compound & case & functional & remark & result \\
\hline
H-transfer step from adsorbed CH$_{2}$CHCCH to the Mo(111) surface, CH$_{2}$CHCCH* → CH$_{2}$CHCC* + H* & - & rev-vdW-DF2 & - & C–H distance in the transition state, breaking bond 1.46 Å; ν$_{imag}$ of the transition state (magnitude, slab frozen) 920 cm-1; net atomic Bader charges summed over the adsorbate in the transition state -1.85 e; ΔE$_{ZPE}$‡ for the forward reaction -0.12 eV \\
reaction Ir(Me-amd)(CO)2* + O* → Ir(CH3NC(CH3)NCH2)(CO)2* + OH* on Ir(111) & Me-amd: N,N'-dimethylacetamidinate & rev-vdW-DF2 & - & C–H distance in the transition state, breaking bond 1.44 Å; r(H···O) of the newly forming bond in the transition structure 1.16 Å; ν$_{imag}$ of the transition state (magnitude, slab frozen) 1136 cm-1; net atomic Bader charges summed over the adsorbate in the transition state -0.49 e; ΔE$_{ZPE}$‡ for the forward reaction -0.17 eV \\
reaction cyclo[C(CH3)CH2CH2CHCH]* → MeCpH* + H* on Rh(211) & MeCpH: 1-methylcyclopentadiene & rev-vdW-DF2 & - & C–H distance in the transition state, breaking bond 1.46 Å; ν$_{imag}$ of the transition state (magnitude, slab frozen) 782 cm-1; net atomic Bader charges summed over the adsorbate in the transition state -0.02 e; ΔE$_{ZPE}$‡ for the forward reaction -0.13 eV \\
loss of one H atom from adsorbed Ir(CH$_{2}$CHCH$_{2}$)(CO)$_{3}$ to the Al/Ir-terminated IrAl(110) surface, leaving Ir(CH$_{2}$CHCH)(CO)$_{3}$* and H* & - & rev-vdW-DF2 & - & C–H distance in the transition state, breaking bond 1.52 Å; ν$_{imag}$ of the transition state (magnitude, slab frozen) 860 cm-1; net atomic Bader charges summed over the adsorbate in the transition state -1.30 e; ΔE$_{ZPE}$‡ for the forward reaction -0.19 eV \\
the reaction CH2C* + O* → CHC* + OH* on W(110) & - & rev-vdW-DF2 & a lower path, on which other bonds change too, may exist & C–H distance in the transition state, breaking bond 1.53 Å; r(H···O) of the newly forming bond in the transition structure 1.18 Å; ν$_{imag}$ of the transition state (magnitude, slab frozen) 1251 cm-1; net atomic Bader charges summed over the adsorbate in the transition state -2.09 e; ΔE$_{ZPE}$‡ for the forward reaction -0.11 eV \\
reaction Ni(CH2CHCH2)(Cp)* → Ni(CH2CHCH)(Cp)* + H* on Ni(111) & - & rev-vdW-DF2 & the barrier may be too low, as DFT didn't follow the whole path & C–H distance in the transition state, breaking bond 1.50 Å; ν$_{imag}$ of the transition state (magnitude, slab frozen) 456 cm-1; net atomic Bader charges summed over the adsorbate in the transition state -0.12 e; ΔE$_{ZPE}$‡ for the forward reaction -0.13 eV \\
H-transfer step from adsorbed CH$_{3}$C(CH)OH to the Cu(111) surface, CH$_{3}$C(CH)OH* → CH$_{3}$C(C)OH* + H* & - & rev-vdW-DF2 & - & C–H distance in the transition state, breaking bond 1.77 Å; ν$_{imag}$ of the transition state (magnitude, slab frozen) 844 cm-1; net atomic Bader charges summed over the adsorbate in the transition state -0.42 e; ΔE$_{ZPE}$‡ for the forward reaction -0.14 eV \\
reaction Ti(CH3CH(CH2)CH3)(N(CH3)2)2Cl* → Ti(CH3C(CH2)CH3)(N(CH3)2)2Cl* + H* on Al-terminated Al3Ti(110) & - & rev-vdW-DF2 & further bonds break past the saddle & C–H distance in the transition state, breaking bond 1.56 Å; ν$_{imag}$ of the transition state (magnitude, slab frozen) 740 cm-1; net atomic Bader charges summed over the adsorbate in the transition state -1.46 e; ΔE$_{ZPE}$‡ for the forward reaction -0.14 eV \\
the reaction CH2* → CH* + H* on Si-terminated tetragonal WSi2(112) & - & rev-vdW-DF2 & - & C–H distance in the transition state, breaking bond 1.62 Å; ν$_{imag}$ of the transition state (magnitude, slab frozen) 859 cm-1; net atomic Bader charges summed over the adsorbate in the transition state -1.64 e; ΔE$_{ZPE}$‡ for the forward reaction -0.15 eV \\
elementary step CH$_{3}$* + O* → CH$_{2}$* + OH* on Co(0001) & - & rev-vdW-DF2 & - & C–H distance in the transition state, breaking bond 1.48 Å; r(H···O) of the newly forming bond in the transition structure 1.24 Å; ν$_{imag}$ of the transition state (magnitude, slab frozen) 1541 cm-1; net atomic Bader charges summed over the adsorbate in the transition state -1.16 e; ΔE$_{ZPE}$‡ for the forward reaction -0.14 eV \\
the reaction cyclo[C(CH2)CHCHCHCH]* → cyclo[C(CH2)CCHCHCH]* + H* on Al/Sc-terminated Al3Sc(111) & - & rev-vdW-DF2 & - & C–H distance in the transition state, breaking bond 1.71 Å; ν$_{imag}$ of the transition state (magnitude, slab frozen) 1337 cm-1; net atomic Bader charges summed over the adsorbate in the transition state -2.11 e; ΔE$_{ZPE}$‡ for the forward reaction -0.21 eV \\
reaction Ta((CH3)3CN)(N(CH3)2)3* → Ta((CH3)3CN)(CH3NCH2)(N(CH3)2)2* + H* on Al-terminated Al3Ta(110) & - & rev-vdW-DF2 & the barrier may be too low, as DFT didn't follow the whole path & C–H distance in the transition state, breaking bond 2.02 Å; ν$_{imag}$ of the transition state (magnitude, slab frozen) 165 cm-1; ΔE$_{ZPE}$‡ for the forward reaction -0.16 eV \\
reaction Cu(Cp)* → Cu(cyclo[CCHCHCHCH])* + H* on Al-terminated θ-CuAl2(001) & - & rev-vdW-DF2 & - & C–H distance in the transition state, breaking bond 1.66 Å; ν$_{imag}$ of the transition state (magnitude, slab frozen) 1017 cm-1; net atomic Bader charges summed over the adsorbate in the transition state -2.43 e; ΔE$_{ZPE}$‡ for the forward reaction -0.23 eV \\
reaction Ru(acac)* → Ru(CH3C(O)CHC(CH2)O)* + H* on Ru(10-11) & acac: acetylacetonate & rev-vdW-DF2 & close to its periodic image, so may depend on the cell's size; the barrier may be too low, as DFT didn't follow the whole path & C–H distance in the transition state, breaking bond 1.50 Å; ν$_{imag}$ of the transition state (magnitude, slab frozen) 861 cm-1; net atomic Bader charges summed over the adsorbate in the transition state -0.72 e; ΔE$_{ZPE}$‡ for the forward reaction -0.14 eV \\
the reaction CH2CC* → CHCC* + H* on Al/Rh-terminated RhAl(110) & - & rev-vdW-DF2 & - & C–H distance in the transition state, breaking bond 1.72 Å; ν$_{imag}$ of the transition state (magnitude, slab frozen) 850 cm-1; net atomic Bader charges summed over the adsorbate in the transition state -1.47 e; ΔE$_{ZPE}$‡ for the forward reaction -0.14 eV \\
the reaction CH3CHCH2* → CH3CHCH* + H* on Al/Co-terminated CoAl(110) & - & rev-vdW-DF2 & - & C–H distance in the transition state, breaking bond 1.68 Å; ν$_{imag}$ of the transition state (magnitude, slab frozen) 697 cm-1; net atomic Bader charges summed over the adsorbate in the transition state -0.75 e; ΔE$_{ZPE}$‡ for the forward reaction -0.13 eV \\
the reaction N(CH3)2* → CH3NCH2* + H* on Si/Ti-terminated C54-TiSi2(131) (axes a < b < c) & - & rev-vdW-DF2 & - & C–H distance in the transition state, breaking bond 1.64 Å; ν$_{imag}$ of the transition state (magnitude, slab frozen) 818 cm-1; net atomic Bader charges summed over the adsorbate in the transition state -1.35 e; ΔE$_{ZPE}$‡ for the forward reaction -0.16 eV \\
H atom transfer from adsorbed CH$_{2}$CH to the Si-terminated CoSi$_{2}$(111) surface, leaving C$_{2}$H$_{2}$* & - & rev-vdW-DF2 & - & C–H distance in the transition state, breaking bond 1.59 Å; ν$_{imag}$ of the transition state (magnitude, slab frozen) 1300 cm-1; net atomic Bader charges summed over the adsorbate in the transition state -1.42 e; ΔE$_{ZPE}$‡ for the forward reaction -0.17 eV \\
CH$_{2}$C* -> CHC* + H* on IrSi(011) with Si termination, in the b < a < c setting & - & rev-vdW-DF2 & - & C–H distance in the transition state, breaking bond 1.44 Å; ν$_{imag}$ of the transition state (magnitude, slab frozen) 977 cm-1; net atomic Bader charges summed over the adsorbate in the transition state -0.86 e; ΔE$_{ZPE}$‡ for the forward reaction -0.18 eV \\
elementary step CH$_{3}$* → CH$_{2}$* + H* on the Al-terminated (110) surface of γ-TiAl & - & rev-vdW-DF2 & - & C–H distance in the transition state, breaking bond 1.58 Å; ν$_{imag}$ of the transition state (magnitude, slab frozen) 540 cm-1; net atomic Bader charges summed over the adsorbate in the transition state -1.67 e; ΔE$_{ZPE}$‡ for the forward reaction -0.13 eV \\
the reaction CH2N* → HCN* + H* on Si-terminated MnP-type RhSi(011) (axes b < a < c) & - & rev-vdW-DF2 & - & C–H distance in the transition state, breaking bond 1.46 Å; ν$_{imag}$ of the transition state (magnitude, slab frozen) 692 cm-1; net atomic Bader charges summed over the adsorbate in the transition state -0.77 e; ΔE$_{ZPE}$‡ for the forward reaction -0.16 eV \\
cyclo[CH$_{2}$CH$_{2}$CH$_{2}$CH$_{2}$CH]* + * → cyclo[CH$_{2}$CH$_{2}$CH$_{2}$CHCH]* + H* on NiAl(110) (Al/Ni-terminated) & - & rev-vdW-DF2 & - & C–H distance in the transition state, breaking bond 1.57 Å; ν$_{imag}$ of the transition state (magnitude, slab frozen) 670 cm-1; net atomic Bader charges summed over the adsorbate in the transition state -0.49 e; ΔE$_{ZPE}$‡ for the forward reaction -0.12 eV \\
step acac → CH$_{3}$C(O)CHC(CH$_{2}$)O + H with all species adsorbed on platinum (111) & acac: acetylacetonate & rev-vdW-DF2 & - & C–H distance in the transition state, breaking bond 1.43 Å; ν$_{imag}$ of the transition state (magnitude, slab frozen) 848 cm-1; net atomic Bader charges summed over the adsorbate in the transition state -0.24 e; ΔE$_{ZPE}$‡ for the forward reaction -0.16 eV \\
loss of one H atom from adsorbed HCHO to the Hf/N-terminated HfN(100) surface, leaving HCO* and H* & - & rev-vdW-DF2 & the program warned about an electronic state & C–H distance in the transition state, breaking bond 1.77 Å; ν$_{imag}$ of the transition state (magnitude, slab frozen) 772 cm-1; net atomic Bader charges summed over the adsorbate in the transition state -1.26 e; ΔE$_{ZPE}$‡ for the forward reaction -0.16 eV \\